Calculated properties

[PBEsol] Cs2WO4 (space group I-42m): elastic constant C33 = 15.62 GPa, elastic constant C44 = 0.78 GPa, Poisson's ratio (Hill average) = 0.445, longitudinal speed of sound in a polycrystal = 2.165 km/s, transverse speed of sound in a polycrystal = 0.679 km/s, elastic Debye temperature = 72.45 K
[r2SCAN] BeCa₃O₄ (space group #121) (remark: doubtful): hole mass (harmonic mean over directions) = 6.090 m_e
[PBEsol] NiCu (space group #187), with the lattice vectors of PdCu: density of states within about 0.2 eV of the Fermi level = 1.310 states/eV per atom, mean Fermi velocity = 2.355 10⁵ m/s, spin polarisation near the Fermi level = -51.30 %, largest spin moment on one atom = 0.304 μB, Drude plasma energy (mean over directions) = 4.733 eV, Drude plasma energy (in the basal plane) = 5.043 eV
[r2SCAN] CuSnSb (space group #31): formation energy = 0.1 eV/atom
[optB88-vdW] Na₄H₂O₂BrCl (space group #6), ε_[010] = -3%, uniaxial: calculated band gap = 3.4 eV
[GFN1-xTB (tight binding)] Sn2Ge4SiC (space group Fmm2), +1.6% uniaxial strain along [001] (remark: without LO-TO splitting): highest zone-center phonon frequency = 502 cm-1
[optB88-vdW] Mg₃Y₃RhSi₂ (space group #189) (remark: doubtful: it includes the strain energy of another functional's geometry): formation energy = -0.7 eV/atom
[HSE12s] Sn₇C (space group #6): density of states within about 0.2 eV of the Fermi level = 0.138 states/eV per atom
[PBEsol] LiTiNO (space group #59): transverse speed of sound in a polycrystal = 5.335 km/s, elastic Debye temperature = 844.6 K
[PBEsol] RbSc₂Cl₇ (space group #65), (001) plane strained biaxially by +3%: energy relative to the unstrained cell = 13.23 meV/atom, mean in-plane stress, positive in tension = 2.571 GPa
[PBEsol] Ti₄TaCo₃ (space group #123): formation energy = -0.3 eV/atom
[HSE06] BeHg₂Zn₂Se₅ (space group #119) (remark: without LO-TO splitting): highest zone-center phonon frequency = 479 cm-1
[WC] CrB-type vanadium monoboride: density of states within about 0.2 eV of the Fermi level = 0.301 states/eV per atom, mean Fermi velocity = 4.004 10⁵ m/s
[r2SCAN] ordered RhCd₀.₅Hg₁.₅ (space group #65), ε_[010] = +3%, uniaxial: longest distance from Cd to its first shell of neighbours = 3.054 Å, mean transverse strain = -0.992 %
[GFN1-xTB (tight binding)] skippenite (Bi2Se2Te) (space group R-3m): lowest optical phonon at the zone centre (negative if imaginary) = 51.01 cm⁻¹
[LDA] MoRu (space group #221): net magnetic moment = 0.0 μB/atom
[MS-PBEl] Fe2Ni3Pt (space group P4/mmm) (remark: doubtful: it includes the strain energy of another functional's geometry): formation energy = -0.1 eV/atom
[r2SCANh] Pb₄SSe₂Te (space group #160), (112̄0) plane strained biaxially by -1.5%: volume = 29 Å³/atom
[HISS] RhSn₂ (space group #225), +2% (001) biaxial strain, out-of-plane dimension fixed: calculated band gap = 0.0 eV; vs experiment: unstrained RhSn2 (C16, I4/mcm): band gap 0 eV (a metal, no gap)
[r2SCAN] Cd₂Ge₂AsP₃ (space group #5): density = 4.829 g/cm³, mean distance to the nearest neighbour = 2.405 Å, lattice constant a = 12.36 Å, lattice constant b = 5.794 Å, lattice constant c = 5.835 Å, β of the conventional cell = 117.7 °
[r2SCAN] Ru₂Rh₄In₅Ga (space group #107), ε_[110] = +2%, uniaxial: lowest optical phonon at the zone centre (negative if imaginary) = 68.66 cm⁻¹
[r2SCAN] GeSi7 (space group I-42m), +1% biaxial strain in the (001) plane: lattice constant a = 5.520 Å, lattice constant c = 10.85 Å, density = 2.705 g/cm³, mean distance to the nearest neighbour = 2.369 Å, shortest distance from Ge to its first shell of neighbours = 2.407 Å, longest distance from Ge to its first shell of neighbours = 2.407 Å
[HSE06] cadmium(II) sulfide (space group #186): calculated band gap = 2.2 eV; vs experiment: CdS (phase not stated): band gap 2.4 eV (bulk macrocrystals)
[HISS] Sr₃Bi₂Se₄Te₂ (space group #166), with the lattice vectors of Sr₃Bi₂S₄Te₂: calculated band gap = 1.3 eV
[DD-r2SCANH+SOC] Hf₂GeS₄Se₂ (space group #8): calculated band gap = 1.0 eV
[vdW-DF2] Zr₃Ti₃CoSe₂ (space group #189): density of states within about 0.2 eV of the Fermi level = 0.842 states/eV per atom
[r2SCAN+SOC] Ba₂ZnNAs (space group #11): calculated smallest direct gap = 0.970 eV
[PBEsol] NaCuSe (space group #63), under 6 GPa (remark: without LO-TO splitting): highest zone-center phonon frequency = 331 cm-1
[r2SCAN] CdLa3O (space group Pm-3m), -1% uniaxial strain along [110]: density = 6.923 g/cm³, mean distance to the nearest neighbour = 2.741 Å, shortest distance from La to its first shell of neighbours = 2.533 Å, longest distance from La to its first shell of neighbours = 2.548 Å, mean transverse strain = 0.264 %
[PBEsol] CrGe (space group P213), +0.5% biaxial strain in the (001) plane: net magnetic moment = 0.4 μB/atom
[r2SCAN] Y₅Co₄Cu (space group #123): net magnetic moment = 0.2 μB/atom
[TASK] chalcopyrite CuBSe2 (space group I-42d): calculated smallest direct gap = 2.131 eV